Calculated properties

PBEsol on r²SCAN+rVV10 geometries gives layered perovskite Sr₅Ti₄O₁₃ (Ruddlesden-Popper) with 2 La in place of Sr and 2 Sc in place of Ti for every 2 formula units (lowest-energy ordering found, stress-free, space group P1̄, RP reference cell with a ≤ b) (remark: this method missed its lab check) an optical permittivity along a of 5.47, an optical permittivity along b of 5.47 and an optical permittivity along c of 5.35.